First-principles data

With ωB97M-V//ωB97X-D3(BJ), we obtain for dissociative electron attachment to gas-phase GaH(NH2) forming NH2⁻ and GaH (remark: not checked against measurements) a thermochemical onset at 0 K of 1.44 eV.

With RPBE, we obtain for Al3Sc (L12, Cu3Au structure type), Σ5 (210)[001] symmetric tilt GB, P on Al site (area per solute atom of 1.12 nm²) (remark: not checked against measurements) an E_seg at the most stable segregation site, relative to a substitutional site in bulk Al3Sc (negative if bound) of -0.86 eV.

With TASK on r2SCAN geometries, we obtain for Si (Fd-3m) doped with 1.85 at.% substitutional Bi (9.2×10²⁰ cm⁻³) (neutral dopants in a periodic supercell, undoped r2SCAN lattice parameters, without SOC) (remark: the same calculation in HSE06 missed its lab check) an optical mass for the same number of electrons added to the frozen bands of the undoped host of 0.353 m_0 and a bare plasma frequency ωp of the pristine host under rigid-band n-type doping to the same carrier density of 1.89 eV.

With HSE06 at r2SCAN's lattice, we obtain for hafnium at the aluminum position paired with a hydrogen interstitial in alpha-Al2O3 (C1 geometry, q = -2) a H-Al bond distance at the defect site of 1.639 Å.

Calculations on RuO4 adsorbed on Si(111), with one H on each top Si atom (coverage 0.87 per nm², intact) with r2SCAN+rVV10 (remark: at best metastable, as a reacted form is lower in r2SCAN+rVV10; a bond of the surface opens) yield a shortest bond from adsorbate O to surface Si of 1.70 Å and a maximum change in Ru–O bond length upon adsorption of 0.219 Å.

Calculations on atomic Cl adsorbed on Si-terminated C54-TiSi2(111) precovered with 17.6 Ti per nm² (1.36 nm² cell) with RPBE//rev-vdW-DF2 (remark: the same calculation in rev-vdW-DF2 missed its lab check on clean surfaces; the program warned about an electronic state) yield an E_ads (negative if bound) of -4.62 eV and a ΔΔE_ads vs. clean surface (positive = weaker binding) of -1.75 eV.

With scalar-relativistic r2SCAN, we obtain for the isolated neutral Xe–Xe diatomic system (lowest-energy state found, with respect to the isolated atoms) (remark: this method missed its lab check on noble gases' repulsion below 80 eV) an interaction energy ΔE_int at 2.4 Å of 5.901 eV, an interaction energy ΔE_int at 2.6 Å of 3.367 eV, an interaction energy ΔE_int at 2.8 Å of 1.887 eV, an interaction energy ΔE_int at 3 Å of 1.033 eV, an interaction energy ΔE_int at 3.25 Å of 0.464 eV and an interaction energy ΔE_int at 3.5 Å of 0.194 eV.

Calculations on carbon at the oxygen position paired with titanium at the zirconium position in monoclinic ZrO2 (net charge -2, oxygen site of coordination number 4, defect symmetry C1) with RPBE at r2SCAN's lattice (remark: the structure may be metastable in r2SCAN) yield a C-Ti bond distance at the defect site of 1.896 Å.

Calculations on Sr in place of Al at the 180° domain wall on (11-20) in wurtzite AlN (the armchair inversion boundary, charge -1, one defect per 107 Å² of wall) with r2SCAN+rVV10 (remark: not checked against measurements; uncorrected for its images' field, which can attract the wall) yield an absolute energy difference between the two domains of 0.000 eV.

With DD-PBE0 on HSE06 geometries, we obtain for Si on N's site next to interstitial H in beta-Si3N4 (P63/m) (charge -1, spin 1/2, on the N site with 3 Si at a mean 1.74 Å, about C1 symmetry, nucleus: Si with 3 N at 1.71 to 1.79 Å and 1 Si at 2.14 Å, 2.14 Å from the atom with the most spin) (remark: this charge is never the stable one; the isotropic part lacks core polarization) an isotropic HFCC of ²⁹Si of 23.6 MHz and a ²⁹Si anisotropic hyperfine parameter b (with A∥ = a + 2b) of -2.33 MHz.

With transition-state theory with Eckart tunneling on PW6B95-D3(BJ)//ωB97X-D3(BJ), we obtain for the addition channel of the gas-phase MoOCl4 + N2H4 reaction leading to Mo(NH2NH)(OH)Cl4 (remark: not checked against measurements; may be far slower at low pressure) a log10 of the bimolecular rate constant in cm³/(molecule·s) at 100 °C (high-pressure limit) of -20.5, a log10 of the bimolecular rate constant in cm³/(molecule·s) at 200 °C (high-pressure limit) of -19.5, a log10 of the bimolecular rate constant in cm³/(molecule·s) at 300 °C (high-pressure limit) of -18.8 and a log10 of the bimolecular rate constant in cm³/(molecule·s) at 400 °C (high-pressure limit) of -18.2.

With DD-PBE0 on HSE06 geometries, we obtain for copper at the titanium position in tetragonal SrTiO3 (I4/mcm) (charge -2, spin 1/2, about C1 symmetry, nucleus: Ti with 6 O at 1.80 to 2.06 Å, 3.86 Å from the atom with the most spin) (remark: some of the distortion may be the host's own) a site spin magnetisation (Voronoi-cell integration) of 0.004 electrons.

With r²SCAN, we obtain for interstitial O near the interface of amorphous SiO2 on amorphous InGaZnO4 (0.4 Å into the amorphous InGaZnO4 from interface 2, bonded to 1 O + 1 Si at charge +1, bonded to 1 Si + 1 Zn at charge -2) (remark: one site in one model; shallow levels aren't counted; the defect moves or rebonds away from this site) a thermodynamically stable charge state with EF at the valence band maximum of amorphous InGaZnO4 of 0.00 e and a most stable charge state when EF lies at the CBM of a-InGaZnO4 of -2 e.

Calculations on the O atom (of those within 4 Å) whose 1s level changes most at an O vacancy (charge 0) in amorphous InGaZnO4 with LAK with a full core hole on r2SCAN geometries (remark: such values missed their lab check; a learned potential made the glass; some sites may ionize in a larger cell; some sites include a lasting rearrangement of the glass) yield an O K-edge XANES onset energy shift with respect to the same atom in the defect-free host, averaged over the 3 sites where the absorber is bonded to 2 In and 2 Zn of -0.12 eV, an O K-edge XANES onset energy shift with respect to the same atom in the defect-free host, averaged over the 3 sites where the absorber is bonded to 3 In and 1 Ga of -0.41 eV, an O K-edge XANES onset energy shift with respect to the same atom in the defect-free host, averaged over the 4 sites where the absorber is bonded to 1 In and 2 Ga of -0.68 eV, a shift of the onset of the O K-edge absorption (relative to the same atom without the defect, mean over the 7 sites where it's bonded to 1 In, 1 Ga and 1 Zn) of -0.29 eV, a shift of the onset of the O K-edge absorption (relative to the same atom without the defect, mean over the 5 sites where it's bonded to 1 In, 1 Ga and 2 Zn) of -0.13 eV and an O K-edge XANES onset energy shift with respect to the same atom in the defect-free host, averaged over the 4 sites where the absorber is bonded to 1 In and 3 Zn of -0.19 eV.

With HSE06-D3(BJ)//r2SCAN+rVV10, we obtain for the reaction O-H* + Mo(PhEt)2 → O-Mo(PhEt)(PhEt·H)* (Mo(PhEt)2 = bis(ethylbenzene)molybdenum) on amorphous TiO2 with 4.1 OH/nm² (1.46 nm² supercell) (remark: r2SCAN+rVV10 missed its lab check on barriers; a lower path may exist; a spin crossing wasn't calculated; a structure isn't fully relaxed; an electron probably moves on adsorption; its electronic state is in doubt; one patch of a glass that a learned potential made; the adsorbed molecule is an ion; the path was followed in a higher electronic state) an Ea from the adsorbed state of 2.00 eV.

With B2GP-PLYP-D3(BJ)//ωB97X-D3(BJ), we obtain for gaseous Ni(CO)2(OH2) (name: aquadicarbonylnickel) (remark: not checked against measurements; the double hybrid and the other functionals disagree) a vertical ionization energy of 8.98 eV and an adiabatic IE of 8.41 eV.

Calculations on a 3-atom In cluster on monolayer WSe2 (lowest flat-lying form) with r2SCAN+rVV10 yield a minimum In–In distance within the cluster of 3.03 Å, a min. distance to a surface selenium atom of 2.84 Å, a cluster net charge from Bader analysis of 0.56 e, a cluster net spin magnetic moment from Hirshfeld analysis of 0.7 μB and a metal–support adhesion energy of the whole cluster, with the free cluster held in its adsorbed shape (positive if bound) of 1.42 eV.

With r2SCAN+rVV10//rev-vdW-DF2, we obtain for scission of surface-bound CCCCC into surface-bound CCC and C2 on Ir(111) (remark: the same calculation in rev-vdW-DF2 missed its lab check) a transition-state energy relative to the adsorbed reactant of 1.59 eV.

Calculations on Zn-site-doped ZnO (P63mc, [Sc]/([Sc]+[Zn]) = 6.25%, N_Sc = 2.6×10²¹ cm⁻³) (neutral dopants in a periodic supercell, undoped r2SCAN lattice parameters, without SOC) with LAK on r2SCAN geometries (remark: not checked against measurements) yield an εF − εc of 1.674 eV.

With rev-vdW-DF2, we obtain for the reaction Ru(acac)3* → Ru(CH3C(O)CHC(CH2)O)(acac)2* + H* on Ru(0001) precovered with 12.6 Si per nm² (1.59 nm² cell, acac: acetylacetonate) (remark: this method missed its lab check on clean surfaces' barriers; the surface itself rearranges; an adsorbed state may be short-lived; the layer has a lower arrangement that the search missed; the barrier may be far too high, as the path may not begin at the reactant's lowest pose; the layer rearranges into a lower form than its reference; the search may have missed a lower arrangement of the layer; only an estimate, as no saddle converged) a transition-state energy relative to the adsorbed reactant of 0.31 eV.

Calculations on the gas-phase reaction Pd(acac)2 + H2O → Pd(OH)(acac) + Hacac (acac: acetylacetonato) with ωB97M(2)//PBE0-D3(BJ) (remark: not checked against measurements) yield an enthalpy change of the reaction at 298 K of 186.6 kJ mol⁻¹.

Calculations on the gas-phase dissociative electron attachment e⁻ + Mg(iPr)Cl → Mg(iPr)⁻ + Cl with ωB97M-V//ωB97X-D3(BJ) (remark: not checked against measurements) yield a thermochemical onset at 0 K of 3.98 eV.

With PBEsol ΔSCF on r2SCAN+rVV10 geometries, we obtain for a C atom (in C3H8HfN; bonded to 3 H and N) of the adsorbed product of the step O-H* + (O)2Hf(NEtMe)2* → (O)3Hf(NEtMe)* + HNEtMe (earlier: Hf(NEtMe)4 binds at O-H and loses NEtMe as HNEtMe, then the grafted group loses NEtMe as HNEtMe to another O-H) on hydroxylated m-HfO2(-111) slab with 2.3 singly coordinated and 2.3 bridge-bonded OH groups per nm² of surface (0.76 nm⁻² coverage) (remark: not checked against measurements; the product may have lower forms) a carbon 1s core-level shift (CLS) from the C site with 3 H and one N as nearest neighbours in an isolated Hf(NEtMe)4 molecule of 0.00 eV.

Calculations on an ordered monolayer of the aminosilane C10H17NSi (O-H* + R-SiMe2(NMe2) → O-SiMe2R* + HNMe2, R = phenyl) on α-quartz SiO2(0001) with 9.7 geminal silanols per nm² with optB88-vdW on rev-vdW-DF2 geometries (remark: not checked against measurements; a small difference, which magnifies errors) yield a reaction energy ΔEr per molecule inserted into the monolayer (from 1.95 to 2.44 molecules/nm², negative if downhill) of -0.7 eV.

Calculations on wurtzite GaN with Mg on 16.7% of the cation sites and Si on 16.7% of the cation sites ((0001) film at 0% biaxial strain, one quasi-random Ga32Mg8Si8N48 cell, single domain) with LDA (remark: not checked against measurements) yield an elastic stiffness constant C11 of 343 GPa, an elastic stiffness constant C12 of 132 GPa, an elastic stiffness constant C13 of 102 GPa, an elastic stiffness constant C33 of 362 GPa and an elastic stiffness constant C44 of 92 GPa.

Calculations on wurtzite BeO, 180° domain wall, (31-40) wall plane (array of kinks spaced 3.5 cells apart on an IDB*, wall moves as the kinks move, +2% equibiaxial strain in the (0001) plane) with r2SCAN+rVV10 (remark: not checked against measurements) yield a domain wall energy per unit area of 231.9 mJ/m², a domain-wall sideways-motion barrier per unit area (entire wall advancing one step) of 128.9 mJ/m², an activationless field for motion of the whole domain wall at 0 K of 33 MV/cm and a polarization difference across the domain wall of 237.6 μC/cm².

With PBE0-D3(BJ)//ωB97X-D3(BJ), we obtain for the gas-phase reaction MoO2Br2 + Si(OH)(NH2)3 → MoO(OSi(NH2)3)(OH)Br2 (second reactant: a molecular model of a silanol on nitride; surface modeled: silicon nitride) (remark: not checked against measurements; the new group bends back onto the metal, which a surface may not allow) a ΔH of reaction at 298 K of -53.1 kJ mol⁻¹.

With rev-vdW-DF2, we obtain for the (20-21) surface plane of Pd2Si (P-62m) (outer planes as cut: Pd/Si/Pd/Pd2Si at depths of 0.0/0.1/0.4/0.5 Å) (remark: not checked against measurements) a vacuum work function of 5.06 eV. When Pd2Si (P-62m) is measured, the work function is 5.1 eV (approximate mid-value of reported values).

With one-shot HSE06 on r2SCAN+rVV10 orbitals and geometries, we obtain for an unsupported (100) nanosheet comprising 7 cationic layers of t-Hf0.5Zr0.5O2 (P42/nmc) (clean slab, Hf and Zr on alternating planes, indexed to a 3.6 × 3.6 × 5.2 Å bulk cell) (remark: not checked against measurements; the film left that phase as it relaxed, and what it became depends on the search; the k-mesh can miss a band edge) a VBM depth below the mean vacuum level of the two faces of 6.43 eV, an electron affinity averaged over both surfaces of 1.40 eV and a calculated E_gap (counting any surface states) of 5.03 eV.

With r²SCAN, we obtain for tetragonal (P42/nmc) ZrO2 with Y on 3.12% of the cation sites, Ga on 3.12% of the cation sites and compensating vacancies on 1.56% of the O sites (stress-free, one quasi-random Zr30YGaO63 cell) (remark: the same calculation in r2SCAN+rVV10 missed its lab check) a tr(ε^S)/3 (static, relative) of 45.9, a smallest eigenvalue of the static εr tensor at zero strain change of 19.6, an ε2^S (static, ε1^S ≤ ε2^S ≤ ε3^S, principal values) of 56.6 and an ε_max^S (static, largest principal value) of 61.5.

With ωB97M-V//ωB97X-D3(BJ), we obtain for gaseous BiBr⁻ (doublet, anion of: bismuth monobromide) a change in electronic energy from doublet to quartet of 0.25 eV.

Calculations on a supported Pt_5 cluster on bare WC(0001), W-terminated (most stable configuration found, no reaction with the surface) with r2SCAN+rVV10 (remark: this method missed its lab check; a larger cell may hold a lower, longer shape) yield a −E_form per atom of the adsorbed cluster, relative to isolated adatoms (positive = stable) of 0.13 eV, a detachment energy of one atom to an isolated adatom of 0.17 eV, an energy per atom relative to the bulk metal of -0.72 eV, an Eb/n relative to isolated gas-phase atoms (positive = bound) of 6.83 eV and a fragmentation energy into adsorbed clusters of 3 and 2 atoms of 0.33 eV.